Simulation summary

[DFT (PBEsol)] tetragonal Si1 Te1 Zr1 [P4/nmm]: mass density = 6.576 g/cm^3, mean nearest-neighbor separation = 2.772 angstrom, cell parameter a = 3.700 angstrom, average distance from the Te site to its 5 nearest neighbors = 3.028 angstrom; vs experiment: density 6.309 g/cm³ (tetragonal, X-ray density from lattice parameters), a = 3.69, c = 9.56 Å (PbFCl type, X-ray diffraction)